First-principles data

Crystal  Space group  Case  Method  Result
Cd4ZnS3Se2  R3m, no. 160  Al replacing Cd (site 2 of 4), 8.33% Al-doped  DFT (r2SCAN)  computed widest DOS gap near the Fermi level EF 0.891 eV; computed energy gap between occupied and unoccupied states 0.000 eV
MgCdS2  R3m, no. 160  As replacing S (next to 1 Cd and 3 Mg), on 1 of 14 sublattice sites  HSE06@PBE  computed widest DOS gap near the Fermi level EF 1.433 eV; computed energy gap between occupied and unoccupied states 0.911 eV; total spin moment ms of the cell 1 Bohr magnetons; max. atomic spin moment ms 0.212 Bohr magnetons
Hf2SnSiO8  I-4m2  In substituting for Si, 1 in 4  DFT-PBEsol  computed widest DOS gap near the Fermi level EF 3.027 eV; computed energy gap between occupied and unoccupied states 0.000 eV
γ-germanium nitride  Fd-3m, no. 227  -  PBE0@PBE  computed widest DOS gap near the Fermi level EF 4.052 eV; computed energy gap between occupied and unoccupied states 4.052 eV
In7P5As2  P1  neutral P vacancy (site 3 of 3), 28-atom cell  DFT (r2SCAN)  computed widest DOS gap near the Fermi level EF 0.229 eV; computed energy gap between occupied and unoccupied states 0.000 eV
GaAlN2  C222, no. 21  -1.5% in-plane biaxial strain, (110)-oriented (pseudocubic {100})  PW91  computed widest DOS gap near the Fermi level EF 3.056 eV; computed energy gap between occupied and unoccupied states 3.056 eV
GeSi2N4  Pm, no. 6  neutral vacancy on the N sublattice (site 2 of 8), 28-atom supercell  PBEsol+D3  computed widest DOS gap near the Fermi level EF 1.077 eV; computed energy gap between occupied and unoccupied states 0.000 eV
Na3AlP2  Ibam, no. 72  Te replacing P, 25% Te-doped  DFT (r2SCAN)  computed widest DOS gap near the Fermi level EF 1.866 eV; computed energy gap between occupied and unoccupied states 0.000 eV
Ga3Te2Se  -  isolated sheet  DFT-PBE  computed widest DOS gap near the Fermi level EF 1.588 eV; computed energy gap between occupied and unoccupied states 1.588 eV
Pt4S4TeSe3  -  Ga replacing Pt (next to 3 S and 3 Se) in a sheet, 25% Ga-doped  DFT (LDA)  computed widest DOS gap near the Fermi level EF 0.774 eV; computed energy gap between occupied and unoccupied states 0.000 eV
Ga3Al9O16N2  P1, no. 1  middle one of the dopant pairs  r²SCAN+D3(BJ)  computed widest DOS gap near the Fermi level EF 2.102 eV; computed energy gap between occupied and unoccupied states 1.937 eV
WMoO6  Pm, no. 6  -  DFT (LDA)  computed widest DOS gap near the Fermi level EF 1.371 eV; computed energy gap between occupied and unoccupied states 1.371 eV